Calculated properties

Task: estimate the HSE06 with spin-orbit coupling where it matters, at 300 K result for strontium lanthanum oxide (Sr3La4O9) (space group Cc).
Answer: electron density-of-states effective mass (HSE06) 2.03 m0

Q: What does r2SCAN+rVV10 give for the (110) surface plane of cesium tin selenide (Cs2SnSe3) (space group C2/m) (remark: perhaps lowered by a distortion)?
A: The surface energy per unit area is 0.21 J/m2.

Task: estimate the r²SCAN result for nickel iridium germanide (Ni3IrGe4) (space group Pm).
Answer: spin polarization P of the electric current (P < 0 for minority spin) 0.00 %, minimum plasma frequency over all directions 2.72 eV, largest principal value of the plasma frequency tensor 4.13 eV, resistivity–MFP product 20.0 10⁻¹⁶ Ω m², resistivity × electron MFP, best axis 16.0 10⁻¹⁶ Ω m² and resistivity scaling figure of merit ρ_0 × λ (worst axis) 34.9 10⁻¹⁶ Ω m²

Task: estimate the r²SCAN result for Dy2S2Te (space group Pnma).
Answer: V/N 24.2 A^3/atom